[r²SCAN on r²SCAN+rVV10 geometries] am-Al2O3 with a surface OH concentration of 7.2 per nm², surface Al atom (bonded to 4 O; 3.0 Å below the adsorbate-free surface's top heavy atom) beside reacted Mo(NtBu)2(NMe2)2 (turned into C12H31MoN4 (with H from the slab, on O)), surface concentration Γ = 0.45 nm⁻² (remark: one small patch, and a learned potential made the glass; the surface is metastable, as it has a lower form; other products may be lower): atoms-in-molecules (AIM) charge on Al in the ground state = 2.48 e, Bader atomic charge q(Al) in the core-hole final state, hole charge counted = 2.93 e